DFT results

barium oxide (BaO) [R3m]
functional: DD-r2SCANH with spin-orbit coupling
difference between the lowest direct and fundamental band gaps (E_dir − E_g) in DD-r2SCANH: 0.01 eV

RhAlO3 [P6_3/mmc]
functional: DD-r2SCANH with spin-orbit coupling
difference between the lowest direct and fundamental band gaps (E_dir − E_g) in DD-r2SCANH: 0.11 eV

InLiGeS4 [I-4]
functional: DD-r2SCANH with spin-orbit coupling
difference between the lowest direct and fundamental band gaps (E_dir − E_g) in DD-r2SCANH: 0.00 eV

strontium squarate (SrC4O4) [P4/m]
functional: DD-r2SCANH with spin-orbit coupling
difference between the lowest direct and fundamental band gaps (E_dir − E_g) in DD-r2SCANH: 0.43 eV

ULi4O5 [I4/m]
functional: DD-r2SCANH with spin-orbit coupling
difference between the lowest direct and fundamental band gaps (E_dir − E_g) in DD-r2SCANH: 0.11 eV

chalcopyrite CaGeN2
functional: DD-r2SCANH with spin-orbit coupling
difference between the lowest direct and fundamental band gaps (E_dir − E_g) in DD-r2SCANH: 0.00 eV

Ba2SrNbO5(OH) [Cm]
functional: DD-r2SCANH with spin-orbit coupling
difference between the lowest direct and fundamental band gaps (E_dir − E_g) in DD-r2SCANH: 0.10 eV

NbMoO6H [P2_1]
functional: DD-r2SCANH with spin-orbit coupling
difference between the lowest direct and fundamental band gaps (E_dir − E_g) in DD-r2SCANH: 0.12 eV

dolomite-type SrSn(BO3)2 [R-3]
functional: DD-r2SCANH with spin-orbit coupling
difference between the lowest direct and fundamental band gaps (E_dir − E_g) in DD-r2SCANH: 0.52 eV

LaOF [F-43m]
functional: DD-r2SCANH with spin-orbit coupling
difference between the lowest direct and fundamental band gaps (E_dir − E_g) in DD-r2SCANH: 0.00 eV

Si17N21 [C2/m]
functional: DD-r2SCANH
difference between the lowest direct and fundamental band gaps (E_dir − E_g) in DD-r2SCANH: 0.48 eV

Ta3Pb2KO10 [P4/mmm]
functional: DD-r2SCANH with spin-orbit coupling
difference between the lowest direct and fundamental band gaps (E_dir − E_g) in DD-r2SCANH: 0.98 eV

Zn2MgLi3N3 [Imm2]
functional: DD-r2SCANH with spin-orbit coupling
difference between the lowest direct and fundamental band gaps (E_dir − E_g) in DD-r2SCANH: 0.00 eV

LiGaSnS4 [I-4]
functional: DD-r2SCANH with spin-orbit coupling
difference between the lowest direct and fundamental band gaps (E_dir − E_g) in DD-r2SCANH: 0.00 eV

HgIF [Pmmn]
functional: DD-r2SCANH with spin-orbit coupling
difference between the lowest direct and fundamental band gaps (E_dir − E_g) in DD-r2SCANH: 0.12 eV

LuTlSe2 [R-3m]
functional: DD-r2SCANH with spin-orbit coupling
difference between the lowest direct and fundamental band gaps (E_dir − E_g) in DD-r2SCANH: 1.14 eV

normal spinel magnesium orthotitanate
functional: DD-r2SCANH
difference between the lowest direct and fundamental band gaps (E_dir − E_g) in DD-r2SCANH: 0.00 eV

Sr2OBr2 [Ibam]
functional: DD-r2SCANH with spin-orbit coupling
difference between the lowest direct and fundamental band gaps (E_dir − E_g) in DD-r2SCANH: 0.00 eV

fresnoite (TiBa2Si2O8)
functional: DD-r2SCANH with spin-orbit coupling
difference between the lowest direct and fundamental band gaps (E_dir − E_g) in DD-r2SCANH: 0.08 eV

ReLuSrH6 [F-43m]
functional: DD-r2SCANH with spin-orbit coupling
difference between the lowest direct and fundamental band gaps (E_dir − E_g) in DD-r2SCANH: 0.00 eV

Sr2OI2 [Ibam]
functional: DD-r2SCANH with spin-orbit coupling
difference between the lowest direct and fundamental band gaps (E_dir − E_g) in DD-r2SCANH: 0.25 eV

alpha-NaFeO2-type BiKSe2
functional: DD-r2SCANH with spin-orbit coupling
difference between the lowest direct and fundamental band gaps (E_dir − E_g) in DD-r2SCANH: 0.28 eV

barium yttrium oxide (BaY2O4) [Pnma]
functional: DD-r2SCANH with spin-orbit coupling
difference between the lowest direct and fundamental band gaps (E_dir − E_g) in DD-r2SCANH: 0.00 eV

TlIBr2 [R-3m]
functional: DD-r2SCANH with spin-orbit coupling
difference between the lowest direct and fundamental band gaps (E_dir − E_g) in DD-r2SCANH: 0.34 eV